Calculated properties

TaW2Ru (C2/m) by DFT (LDA) -> DOS near EF (about ±0.2 eV) 0.756 states/eV per atom, mean carrier speed at the Fermi energy 4.784 10⁵ m/s
PtPd2 (Cmcm, no. 63), -1.5% uniaxial strain along [001] by LDA (VWN) -> DOS near EF (about ±0.2 eV) 1.942 states/eV per atom
Pb2TiNbO6 (P4/mmm, no. 123), +1% biaxial strain in the (001) plane by DFT-HSE06 -> DOS near EF (about ±0.2 eV) 0.209 states/eV per atom, strain energy Es 2.857 meV atom⁻¹, average of the two in-plane principal stresses (tension taken as positive) 3.609 GPa
HfTaNbC2 (Imm2, no. 44), +2% biaxial strain in the (001) plane by MS-PBEl -> DOS near EF (about ±0.2 eV) 0.324 states/eV per atom